Simulation summary

| formula | symmetry | case | functional | remark | result |
|---|---|---|---|---|---|
| Al2Si2O7 | P21/c | - | HSE | - | theoretical direct gap Eg^dir 7.12 eV |
| Cs3Mo2N5 | R-3c | (01-12) surface | r²SCAN | - | ionisation energy 3.1 eV |
| orthorhombic UAgS3 | Pnma | - | r2SCAN with independent particles and HSE06's gap, where absorption reaches 1 per μm | by direct transitions alone, 0.13 eV above the indirect gap | photon energy at which the absorption coefficient reaches 1 μm⁻¹ 1.67 eV |
| monoclinic Hf4PbSr3Ge4O20 | P2 | temperature: 300 | Boltzmann equation in the hybrid HSE06 | - | HSE06-BTE ⟨κl⟩ at 300 K 1.54 W/mK; HSE06 average phonon linewidth-to-frequency ratio at 300 K 3.5 %; coherence fraction κC/κL at 300 K (HSE06, BTE) 35.01 % |